r2SCAN run on 2H-tantalum diselenide (space group P63/mmc, #194) finished: maximum magnetic moment on an individual atom = 0.41 μ_B, magnetic polarization J = 0.00 T, energy gain of the FM state over the most stable alternative spin configuration = -26 meV per magnetic atom
r2SCAN run on GdSiS3 (space group R-3, #148) (remark: the magnetic order is undecided) finished: maximum magnetic moment on an individual atom = 6.98 μ_B, magnetic polarization J = 0.65 T, energy gain of the FM state over the most stable alternative spin configuration = 0.0 meV per magnetic atom